1. ordered Hf$_{0.5}$Zr$_{0.5}$O$_{2}$ (Pc), Ga–Y complex (Ga$_{\mathrm{Hf}}$–Y$_{\mathrm{Zr}}$), polar orthorhombic phase, Hf and Zr in alternate (001) planes, charge -1, spin 1/2, about C1 symmetry, nucleus: Zr with 7 O at 2.00 to 2.30 Å, 3.15 Å from the atom with the most spin: PBEsol on HSE06 geometries (remark: this charge is never the stable one; the isotropic part lacks core polarization) anisotropic component (A∥ − A$_{iso}$)/2 of the ⁹¹Zr hyperfine tensor -0.28 MHz
2. baddeleyite (zirconia), Pt substitutional on Zr, charge -1, spin 1/2, about C1 symmetry, nucleus: Zr with 7 O at 1.99 to 2.32 Å, 3.97 Å from the atom with the most spin: PBEsol on HSE06 geometries (remark: hardly checked against measurements for such a metal; this charge is never the stable one; the isotropic part lacks core polarization) anisotropic component (A∥ − A$_{iso}$)/2 of the ⁹¹Zr hyperfine tensor -1.57 MHz